Formula & Symmetry & Method & Remark & Threshold energy for direct absorption of 1 per micrometer [eV] & Calculated offset of the absorption onset above the band gap [eV] & Threshold energy for direct absorption of 10 per micrometer [eV] & Absorption coefficient at 589 nm from direct transitions [per μm] & Ideal PCE at 0.5 μm absorber thickness (direct transitions only) [%] \\
\hline
MoLaO$_4$F & C2/m & r²SCAN shifted to the HSE06 gap & - & 5.57 & 0.25 & 5.82 & 0.00 & 0.0 \\
Li2Si2O5 & Pbcn & r²SCAN shifted to the HSE06 gap & - & 7.54 & 0.27 & 9.03 & 0.00 & 0.0 \\
C$_{14}$H$_{13}$NO$_6$Zn & P$\bar{1}$ & r²SCAN+rVV10 shifted to the HSE06 gap & - & 4.04 & 0.04 & 4.26 & 0.00 & 0.0 \\
NbFeSr$_2$O$_6$ & P2$_1$/c & r²SCAN+U shifted to the HSE06 gap & - & 3.62 & 0.10 & 4.17 & 0.00 & 0.9 \\
ErBaCsO$_3$ & Cmcm & r²SCAN shifted to the HSE06 gap & 4f levels left out & 5.04 & 0.65 & 5.70 & 0.00 & 0.0 \\
ScBa$_2$O$_3$Br & P4/nmm & r²SCAN shifted to the HSE06 gap & - & 5.67 & 0.67 & 6.32 & 0.00 & 0.0 \\
NiHfF6 & R-3 & r²SCAN+U shifted to the HSE06 gap & - & 6.72 & 0.11 & 7.16 & 0.00 & 0.0 \\
C11H9N3O4 & P21/m & r²SCAN+rVV10 shifted to the HSE06 gap & - & 4.11 & 0.19 & 5.03 & 0.00 & 0.0 \\